Li3 Se3 Y1 (R-3) / DFT (r2SCAN) / Vzz at the Se nucleus 3.09 ×10²¹ V/m² / asymmetry parameter of the electric field gradient at Se 0.86
Sc2Fe2Ge2C (C2/m) / DFT (r2SCAN) / Vzz at the Ge nucleus 6.31 ×10²¹ V/m² / asymmetry parameter of the electric field gradient at Ge 0.27 / magnitude of CQ(Ge) 29.9 MHz / highest ν_NQR(Ge) 4.96 MHz / Vzz at the C nucleus -1.91 ×10²¹ V/m² / asymmetry parameter of the electric field gradient at C 0.43
Mn1 Se4 Te1 (C2/m) / r2SCAN+rVV10 / Vzz at the Mn nucleus 0.73 ×10²¹ V/m² / asymmetry parameter of the electric field gradient at Mn 0.41 / magnitude of CQ(Mn) 5.84 MHz / highest ν_NQR(Mn) 1.70 MHz / Vzz at the Te nucleus 6.40 ×10²¹ V/m² / asymmetry parameter of the electric field gradient at Te 0.16
CaPt3P (P4mm) / DFT (r2SCAN) / Vzz at the Ca nucleus 1.39 ×10²¹ V/m² / asymmetry parameter of the electric field gradient at Ca 0.00 / magnitude of CQ(Ca) 1.37 MHz / highest ν_NQR(Ca) 0.294 MHz / Vzz at the P nucleus -2.29 ×10²¹ V/m² / asymmetry parameter of the electric field gradient at P 0.00
Ag2 Ba1 Te2 (I4/mmm) / r2SCAN+rVV10 / Vzz at the Te nucleus 11.4 ×10²¹ V/m² / asymmetry parameter of the electric field gradient at Te 0.00
Ni1 O3 V1 (P-1) / r2SCAN+U / Vzz at the Ni nucleus -3.62 ×10²¹ V/m² / asymmetry parameter of the electric field gradient at Ni 0.29 / magnitude of CQ(Ni) 14.2 MHz / highest ν_NQR(Ni) 7.19 MHz / Vzz at the V nucleus 4.60 ×10²¹ V/m² / asymmetry parameter of the electric field gradient at V 0.55
Ca2 La2 Rh1 (P4/mmm) / DFT (r2SCAN) / Vzz at the La nucleus 2.41 ×10²¹ V/m² / asymmetry parameter of the electric field gradient at La 0.10 / magnitude of CQ(La) 12.0 MHz / highest ν_NQR(La) 2.57 MHz / Vzz at the Rh nucleus -16.5 ×10²¹ V/m² / asymmetry parameter of the electric field gradient at Rh 0.00
Mg4 Ni1 Rh5 (P4/mmm) / DFT (r2SCAN) / Vzz at the Ni nucleus -0.60 ×10²¹ V/m² / asymmetry parameter of the electric field gradient at Ni 0.00 / magnitude of CQ(Ni) 2.36 MHz / highest ν_NQR(Ni) 1.18 MHz
Cu2 O6 Rh1 Se1 (C2/c) / r2SCAN+U / Vzz at the Se nucleus -10.4 ×10²¹ V/m² / asymmetry parameter of the electric field gradient at Se 0.63
Ti5GaSn2 (I4/mcm) / DFT (r2SCAN) / Vzz at the Ga nucleus 4.79 ×10²¹ V/m² / asymmetry parameter of the electric field gradient at Ga 0.00 / magnitude of CQ(Ga) 19.8 MHz / highest ν_NQR(Ga) 9.90 MHz / Vzz at the Sn nucleus 9.48 ×10²¹ V/m² / asymmetry parameter of the electric field gradient at Sn 0.54
S3 Sn1 Sr1 (Pnma) / DFT (r2SCAN) / Vzz at the Sr nucleus -3.00 ×10²¹ V/m² / asymmetry parameter of the electric field gradient at Sr 0.45 / magnitude of CQ(Sr) 22.1 MHz / highest ν_NQR(Sr) 3.63 MHz / Vzz at the Sn nucleus -6.99 ×10²¹ V/m² / asymmetry parameter of the electric field gradient at Sn 0.60
As1 Sb2 Se1 Y4 (P2/m) / r2SCAN+rVV10 / Vzz at the As nucleus -1.60 ×10²¹ V/m² / asymmetry parameter of the electric field gradient at As 0.81 / magnitude of CQ(As) 12.0 MHz / highest ν_NQR(As) 6.63 MHz / Vzz at the Se nucleus -2.40 ×10²¹ V/m² / asymmetry parameter of the electric field gradient at Se 0.63